formula  symmetry  case  method  result
Cu2SnS3 (dicopper tin trisulfide)  Imm2  (0 1 0)-oriented surface, 11.4 Å film  r2SCAN meta-GGA  electron affinity 4.70 eV
CdPb2Se3(10-10) slab  P-3m1  14.6 Å film  r2SCAN meta-GGA  theoretical band gap 1.21 eV